First-principles data

1. ordered Cs0.5K0.5HI2 [I422], 2 GPa: CHGNet 0.3.0 (machine-learned potential) atomic volume 34.4 Å^3/atom
2. MgAg2SiTe4 [I-42m], -2% biaxial strain parallel to (100): DFT (r2SCAN) atomic volume 30.9 Å^3/atom
3. ordered Cd0.5Zn0.5S [R3m]: DFT (r2SCAN) atomic volume 22.4 Å^3/atom
4. La3ZnCd [Cmcm]: r²SCAN+SOC atomic volume 30.2 Å^3/atom
5. PdPt5Ag2 [Immm], +1.6% uniaxial strain along [001]: PET-OMat-S (machine-learned potential) atomic volume 16.0 Å^3/atom
6. ZrAuZn4 [P6/mmm]: DFT (r2SCAN) atomic volume 16.0 Å^3/atom
7. SiGe7O16 [P1]: rigid-ion Morse (force field) atomic volume 13.8 Å^3/atom
8. BaGaTaO5 [C2/c]: MACE-MPA-0 (machine-learned potential) atomic volume 15.0 Å^3/atom
9. CuAuIn2Te4 [I-4]: N12 atomic volume 31.4 Å^3/atom
10. ordered Cd0.25Hg0.5Zn0.25Te [P-4m2], -2% biaxial strain parallel to (110): r²SCAN+rVV10+SOC atomic volume 32.3 Å^3/atom
11. Re3S5Se [P3m1]: optPBE-vdW atomic volume 19.4 Å^3/atom
12. Ga3Al3P4As2 [P3m1]: PET-OMat-S (machine-learned potential) atomic volume 21.8 Å^3/atom
13. ordered CoSi1.5Ge0.5 [Pn-3m]: DFT (r2SCAN) atomic volume 13.0 Å^3/atom
14. ordered Mg0.5Cd0.5Se [I-42d]: PBEsol+D3 atomic volume 26.7 Å^3/atom
15. ScAgTe2 [P-3m1]: DFT (LDA) atomic volume 24.1 Å^3/atom
16. ordered Mg2Ta0.5Nb0.5N3 [Cm], 7.5 GPa: DFT (PBEsol) atomic volume 11.6 Å^3/atom